Computed values

1. 2H-molybdenum disulphide (No. 194), Ti–C defect pair (Ti(Mo)–C(S)), 2H structure with measured lattice constants, Cs-symmetric defect in charge state -1: DFT-PBEsol average C–Mo bond length over 2 bonds to the defect C 2.011 angstrom